Task: estimate the LDA+SOC result for a 2D sheet of ordered GeSe0.75S0.25.
Answer: calculated band-gap energy 1.10 eV

Task: estimate the PBEsol result for a (1 0 0) slab of BAlN2 (Pmn21, #31) (7.1 Å film).
Answer: E_vac − E_CBM 2.39 eV

Q: What does PBEsol give for ordered Zr0.5Ti0.5N (P-6m2, #187)?
A: The a is 3.048 Å and the lattice parameter c is 5.255 Å.

Q: What does PBE give for a neutral v_O center in lead molybdate (C2/c, #15) (24-atom cell)?
A: The net spin magnetization integrated over the cell is 2 Bohr magnetons and the max. atomic spin moment ms is 1.352 Bohr magnetons.

Task: estimate the MACE-MPA-0 (machine-learned potential) result for a neutral Ge vacancy in PtPdGeSi (Pmc21) (32-atom cell, from the pure elements).
Answer: formation enthalpy 1.01 eV

Q: What does r2SCAN give for ordered Zr0.5Ti0.5O2 (Pc, #7)?
A: The a is 4.976 Å, the length of lattice vector b is 4.959 Å and the lattice parameter c is 5.371 Å.

Q: What does LDA give for HfTiS2Se2 (P2/m, #10) (remark: doubtful)?
A: The near-Fermi-level density of states (DOS, window half-width ≈ 0.4 eV) is 0.208 states/eV per atom.

Task: estimate the PBE result for Ta substituting for W in WMo5 (P2/m) (25% Ta).
Answer: near-Fermi-level density of states (DOS, window half-width ≈ 0.4 eV) 0.559 states/eV per atom

Q: What does rSCAN give for the (11-20) surface of CuGaTe2 (R-3m) (6.0 Å film)?
A: The near-Fermi-level density of states (DOS, window half-width ≈ 0.2 eV) is 0.669 states/eV per atom.

Task: estimate the PBE result for a (10-10) slab of TaMoN2 (P-3m1, #164) (7.5 Å film).
Answer: ⟨dNN⟩ 2.136 Å, slab thickness d between the centres of the outermost atoms 6.281 Å and shortest interatomic distance d_min 2.092 Å

Q: What does PBEsol give for a (1 0 0) slab of CaNiGeH (P4/nmm, #129) (7.9 Å film)?
A: The calculated band-gap energy is 0.00 eV.

Q: What does r2SCAN+rVV10 give for a neutral B_P center (3-fold site) in InBP2 (P3m1, #156) (36-atom cell)?
A: The near-Fermi-level density of states (DOS, window half-width ≈ 0.4 eV) is 0.129 states/eV per atom.

Task: estimate the PET-MAD-S 1.6 (machine-learned potential) result for an Au_Zn center in ordered Hg0.5Zn0.5Te (R3m, #160) (1 in 7).
Answer: substitutional energy 1.34 eV

Task: estimate the PBEsol result for a (1 1 0) slab of rocksalt zirconium carbide (6.6 Å film).
Answer: work function Φ 3.06 eV
In experiments on ZrC (Fm-3m), the work function is 3.8 eV.

Task: estimate the r2SCAN result for Ga3AlSbPAs2 (Pm, #6) (remark: doubtful).
Answer: directionally averaged hole effective mass (harmonic mean) 0.298 m_e

Q: What does TPSS give for a (1 0 0) slab of ordered Ga0.2Al0.8Sb (Imm2, #44) (8.7 Å film)?
A: The E_vac − E_CBM is 4.03 eV.

Task: estimate the r2SCAN result for a (1 0 0) slab of IrGa3 (P42/mnm, #136) (9.7 Å film).
Answer: near-Fermi-level density of states (DOS, window half-width ≈ 0.2 eV) 0.374 states/eV per atom

Q: What does LDA give for Sc2InGaO6 (R3, #146)?
A: The calculated largest gap near EF is 3.140 eV and the calculated HOMO-LUMO gap is 3.140 eV.

Q: What does rev-vdW-DF2 give for a neutral Se_Pt center in ZrPtSe3Te (P3m1, #156) (24-atom cell) (remark: doubtful: the average over energy may be far from the value at the Fermi level itself, and can even change the other way)?
A: The near-Fermi-level density of states (DOS, window half-width ≈ 0.4 eV) is 0.259 states/eV per atom.

Task: estimate the PBE result for In5GaP3As3 (Cm, #8).
Answer: formation enthalpy -0.26 eV/atom

Q: What does PBEsol give for Pb substituting for As in Na2Mn2AsSb (P4mm) (1 in 4) (remark: doubtful)?
A: The net spin magnetization integrated over the cell is 0.187 Bohr magnetons and the max. atomic spin moment ms is 3.447 Bohr magnetons.

Task: estimate the r2SCAN result for Ta6Fe7 (R-3m, #166).
Answer: near-Fermi-level density of states (DOS, window half-width ≈ 0.4 eV) 0.840 states/eV per atom, spin polarization near EF 12.22 % and max. atomic spin moment ms 2.581 Bohr magnetons

Q: What does r2SCAN+rVV10 give for a Pb_Bi center (site 1 of 2) in Bi3Se4 (R-3m, #166) (1 in 12) (remark: doubtful: it includes the strain energy of another functional's geometry)?
A: The substitutional energy is -1.08 eV.

Task: estimate the HSE06 result for a (1 0 0) slab of Al3P2As (Imm2, #44) (5.9 Å film).
Answer: calculated minimum direct band gap 1.177 eV

Task: estimate the r2SCAN+D3(BJ) result for a neutral O vacancy in K4IrO4 (I4/m) (36-atom cell).
Answer: net spin magnetization integrated over the cell 8 Bohr magnetons and max. atomic spin moment ms 1.079 Bohr magnetons

Task: estimate the PBEsol result for BaSrHfSnO6 (I-4, #82) (remark: doubtful).
Answer: directionally averaged hole effective mass (harmonic mean) 1.415 m_e

Task: estimate the PBE result for N substituting for S (5-fold site) in a sheet of Sb4S3Te3 (1 in 6).
Answer: calculated largest gap near EF 0.453 eV and calculated HOMO-LUMO gap 0.000 eV

Q: What does PBE0@PBE give for a C_N center (site 2 of 2) in phenacite-type germanium nitride (1 in 16)?
A: The calculated HOMO-LUMO gap is 2.783 eV, the net spin magnetization integrated over the cell is 1 Bohr magnetons and the max. atomic spin moment ms is 0.247 Bohr magnetons.

Q: What does PBE give for a (10-10)-oriented slab of tantalum nitride (about 8 Å thick, with V for the outermost Ta)?
A: The ⟨dNN⟩ is 2.049 Å, the separation of the outermost nuclei along the surface normal is 5.301 Å and the distance from a substituted site to the nearest host atom in the film is 1.978 Å.

Task: estimate the HSE06 result for HfSn3O8 (Pmmm, #47).
Answer: calculated largest gap near EF 2.956 eV and calculated HOMO-LUMO gap 2.956 eV

Task: estimate the PBEsol result for a Ta_W center (site 2 of 3) in TiW3Al2C2 (P3m1, #156) (1 in 12).
Answer: substitutional energy -1.09 eV

Task: estimate the r2SCAN+rVV10 result for a 2D sheet of Bi2Sb2Se3Te3 (Cm, #8) (1 layer) (remark: doubtful).
Answer: E_vac − E_CBM 4.79 eV